[DFT-r2SCAN] a-InGaZnO4, In atom (bonded to 6 O; 3.74 Å from the defect) at an O vacancy (charge +2; the missing O was bonded to 1 In, 1 Ga and 2 Zn; nearest metals Zn at 2.2 Å, Zn at 2.4 Å, In at 2.4 Å, Ga at 3.0 Å and In at 3.6 Å) (remark: such values missed their lab check, which had only other elements; a learned potential made the glass; includes a lasting rearrangement of the glass; the sign means little, as η is near 1): indium-115 quadrupolar coupling C_Q = 156 MHz, asymmetry η_Q of the quadrupole coupling tensor = 0.98